First-principles data

gas-phase reaction Cu(dmap)2 → Cu(CH3N(CH2)CH2CH(CH3)O) + Hdmap, Hdmap: 1-dimethylamino-2-propanol, dmap: 1-dimethylamino-2-propoxide; r2SCAN+rVV10//PBE0-D3(BJ) (remark: not checked against measurements); reaction enthalpy at 298 K: 226.8 kJ mol⁻¹
gas-phase reaction SiMeCl3 + NH3 → SiCl3(NH2) + CH4; r2SCAN-D4//PBE0-D3(BJ); reaction enthalpy at 298 K: -55.4 kJ mol⁻¹